compound, space group, system, method, remark, result
Zn₃Hg₅Se₄Te₄, No. 156, "Cm chemical order, 50% hetero-pairs", GGA-PBEsol, -, mean atomic volume 29.2 Å^3/atom
nickel tungsten selenide NiWSe₄, No. 13, -1.5% uniaxial strain parallel to [100], HISS, -, D(E) averaged from about 0.4 eV below to about 0.4 eV above EF 0.464 states/eV per atom
C₆H₂₈N₆S₆Si₂, No. 2, -, r²SCAN, -, formation energy per atom -0.35 eV per atom
Yb₂AgAuIn₄ intermetallic, No. 38, -3% uniaxial strain parallel to [010], GGA-PBEsol, "doubtful: the average over energy may be far from the value at the Fermi level itself, and can even change the other way", D(E) averaged from about 0.2 eV below to about 0.2 eV above EF 1.990 states/eV per atom
magnesium germanide Mg₂Ge, No. 62, -, r²SCAN, -, longest Ge–neighbour distance in the first coordination sphere 3.094 angstrom
Hf₅Pt₄Au intermetallic, No. 123, -, HSE06, -, D(E) averaged from about 0.2 eV below to about 0.2 eV above EF 0.632 states/eV per atom
VNi₂Ga intermetallic, No. 123, -, GGA-PBEsol, -, D(E) averaged from about 0.2 eV below to about 0.2 eV above EF 0.939 states/eV per atom; Fermi velocity averaged over the Fermi surface 3.137 10⁵ m/s; GH 75.51 GPa; polycrystalline Young's modulus (Hill) 201.1 GPa; stiffness matrix element C11 281.5 GPa; stiffness matrix element C12 131.2 GPa
Na₂TeF₆, No. 162, "P3̄1m chemical order, 33% hetero-pairs", r²SCAN, doubtful: two programs disagree under PBEsol, real refractive index (193 nm) 1.619
Nb₃Pt₃Ge₂Si, No. 189, -, PET-OMat-S (machine-learned potential), -, formation energy per atom -0.58 eV per atom
tetragonal CHN, -, under an applied pressure of 1.5 GPa, HSE06+D3, -, lowest zone-center optical phonon frequency (negative if imaginary) 241.3 cm⁻¹
Al₃PBi₂, No. 123, -, MS-PBEl, -, mean atomic volume 21.3 Å^3/atom
BaSr3SeTe3, Amm2, +2% biaxial strain in the (010) plane, mTASK, doubtful, average electron effective mass 0.39 m₀
niobium tungsten chromium nitride Nb₄WCr₃N₄, No. 38, -, GGA-PBEsol, -, incompressibility 311 GPa
lithium hafnium chloride LiHf₂Cl₆, No. 162, under an applied pressure of 0.5 GPa, BLYP, -, theoretical band gap 0.00 eV
ZrNb2Mn, P4/mmm, -, SevenNet-l3i5 (machine-learned potential), -, lowest zone-center optical phonon frequency (negative if imaginary) 91.91 cm⁻¹
Cr₄Fe₂AlGa intermetallic, No. 59, biaxially strained by -2% in the (010) plane, r²SCAN, doubtful, strain-induced change in total energy 14.82 meV per atom